Simulation summary

Crystal; Space group; Method; Result
Ba2Pd4GeAs3; No. 115; r2SCAN; "real dielectric function ε1(633 nm) -6.5; Im(ε) at 633 nm 9.0"
Sr2MgAg4In3; No. 115; r2SCAN; "reflectance at 450 nm 58 %; reflectance at 550 nm 73 %; reflectance at 633 nm 76 %; reflectance at 650 nm 77 %"
CsV4Se8O24Cl; No. 79; r²SCAN+U shifted to the HSE06 gap; "absorption threshold for vertical transitions at α = 1 μm⁻¹ 3.45 eV; calculated blueshift of the absorption onset from the bandgap 0.12 eV; absorption threshold for vertical transitions at α = 10 μm⁻¹ 5.25 eV; direct optical absorption coefficient α at λ = 589 nm 0.00 per μm; ideal PCE at 0.5 μm absorber thickness (direct transitions only) 1.3 %"
CaInPuBr6; P-31c; r²SCAN+rVV10; spontaneous magnetization 0.18 T